DFT results

Lithium in an interstitial position (Li_{i}) in MgZnO2 [No. 26] (atomically ordered alloy, each species in equilibrium with its pure elemental phase) was studied in rev-vdW-DF2 with HSE06 band edges (remark: a lower state may be missing; not checked against measurements), where its formation energy with Fermi level in mid gap equals -1.39 eV and its most stable charge with Fermi level in mid gap equals 1 e.
Within rev-vdW-DF2 with HSE06 band edges, chlorine in an interstitial position (Cl_{i}) in InAl3P4 [No. 215] (atomically ordered alloy, each species in equilibrium with its pure elemental phase) (remark: a lower state may be missing; not checked against measurements) is found to have a formation energy with Fermi level in mid gap of 1.58 eV and a most stable charge with Fermi level in mid gap of 1 e.
Within DFT-HSE06, a zirconium dopant on an aluminum site (ZrAl) in GaAl3P4 [No. 215] (atomically ordered alloy, each species in equilibrium with its pure elemental phase) (remark: a hybrid suits this metal reservoir poorly; not checked against measurements) is found to have a formation energy with Fermi level in mid gap of 0.80 eV, a most stable charge with Fermi level in mid gap of 1 e, a formation energy with Fermi level at valence band top (charge +1) of -0.36 eV and a formation energy with Fermi level at valence band top (charge 0) of 1.24 eV.
Within r²SCAN+rVV10 with HSE06 band edges, an yttrium dopant on an aluminum site (YAl) in Al2SbAs [No. 115] (atomically ordered alloy, each species in equilibrium with its pure elemental phase) (remark: not checked against measurements) is found to have a formation energy with Fermi level in mid gap of -0.44 eV and a most stable charge with Fermi level in mid gap of 0.00 e.
Interstitial Mn in HfO2 [Pca21] (with the pure elements as reservoirs) was studied in r²SCAN with HSE06 band edges (remark: a lower state may be missing; not checked against measurements), where its formation energy with Fermi level in mid gap equals 3.24 eV and its most stable charge with Fermi level in mid gap equals 2 e.
Within DFT-HSE06, an erbium dopant on a strontium site (ErSr) in tausonite (strontium titanium oxide) (chemical potentials referenced to the elemental phases) (remark: the guest's 4f shell is frozen; not checked against measurements) is found to have a formation energy with Fermi level in mid gap of -1.88 eV, a most stable charge with Fermi level in mid gap of 1 e and a formation energy with Fermi level at valence band top (charge +1) of -3.55 eV.
Molybdenum in an interstitial position (Mo_{i}) in Al7BN8 [No. 8] (chemically ordered alloy, growth conditions giving the lowest formation energy, Δμ(Mo) = 0 eV with respect to elemental Mo) was studied in r²SCAN with HSE06 band edges (remark: a lower state may be missing; not checked against measurements), where its formation energy with Fermi level in mid gap equals 4.40 eV.
A barium dopant on a silicon site (BaSi) in ZrSiO4 (zirconium orthosilicate) [No. 141] (chemical potentials referenced to the elemental phases) was studied in rev-vdW-DF2 with HSE06 band edges (remark: not converged with the cell's size; not checked against measurements), where its formation energy with Fermi level in mid gap equals 8.17 eV and its most stable charge with Fermi level in mid gap equals -2 e.
Within rev-vdW-DF2 with HSE06 band edges, magnesium in an interstitial position (Mg_{i}) in orthorhombic antimony(III) selenide (chemical potentials referenced to the elemental phases) (remark: a lower state may be missing; not checked against measurements) is found to have a formation energy with Fermi level in mid gap of -1.37 eV and a most stable charge with Fermi level in mid gap of 2 e.
Within r²SCAN+rVV10 with HSE06 band edges, a carbon dopant on a sulfur site (CS) in B1 lead sulphide (chemical potentials referenced to the elemental phases) (remark: not checked against measurements) is found to have a formation energy with Fermi level in mid gap of 5.33 eV and a most stable charge with Fermi level in mid gap of -2 e.
Within r²SCAN with HSE06 band edges, ruthenium in an interstitial position (Ru_{i}) in zincblende zinc(II) sulfide [No. 216] (chemical potentials referenced to the elemental phases) (remark: a lower state may be missing; not checked against measurements) is found to have a formation energy with Fermi level in mid gap of 3.77 eV and a most stable charge with Fermi level in mid gap of 1 e.
Within DFT-HSE06, Cl on As's site in luzonite Ga3AlAs4 [P-43m] (an ordered alloy, with the pure elements as reservoirs) (remark: not checked against measurements) is found to have a formation energy with Fermi level in mid gap of 0.93 eV, a most stable charge with Fermi level in mid gap of 2 e, a formation energy with Fermi level at valence band top (charge +2) of -0.74 eV and a formation energy with Fermi level at valence band top (charge 0) of 1.62 eV.
Within DFT-HSE06, a bismuth dopant on a gallium site (BiGa) in cubic gallium(III) phosphide (chemical potentials referenced to the elemental phases) (remark: not checked against measurements) is found to have a formation energy with Fermi level in mid gap of 3.31 eV, a most stable charge with Fermi level in mid gap of 0.00 e, a formation energy with Fermi level at valence band top (charge +2) of 1.76 eV, a formation energy with Fermi level at valence band top (charge +1) of 2.27 eV and a formation energy with Fermi level at valence band top (charge 0) of 3.31 eV.
Within r²SCAN+rVV10 with HSE06 band edges, silicon in an interstitial position (Si_{i}) in MgZnSe2 [No. 115] (atomically ordered alloy, each species in equilibrium with its pure elemental phase) (remark: a lower state may be missing; not checked against measurements) is found to have a formation energy with Fermi level in mid gap of 3.48 eV and a most stable charge with Fermi level in mid gap of 1 e.
An antimony dopant on an arsenic site (SbAs) in Ga7AlAs8 [No. 216] (site 16e of an ordered alloy, 4 Ga neighbours, ⟨d⟩ = 2.46 Å, all Δμ = 0 (elemental references)) was studied in r²SCAN with HSE06 band edges (remark: not checked against measurements), where its formation energy with Fermi level in mid gap equals 0.67 eV and its most stable charge with Fermi level in mid gap equals 0.00 e.
A rhodium dopant on a titanium site (RhTi) in Pb2ZrTiO6 (lead zirconate titanate 50/50) [No. 160] (chemical potentials referenced to the elemental phases) was studied in DFT-HSE06 (remark: a hybrid suits this metal reservoir poorly; not checked against measurements), where its formation energy with Fermi level in mid gap equals 6.94 eV, its most stable charge with Fermi level in mid gap equals -1 e, its formation energy with Fermi level at valence band top (charge +4) equals 6.49 eV, its formation energy with Fermi level at valence band top (charge +1) equals 7.21 eV, its formation energy with Fermi level at valence band top (charge 0) equals 7.91 eV and its formation energy with Fermi level at valence band top (charge -1) equals 8.90 eV.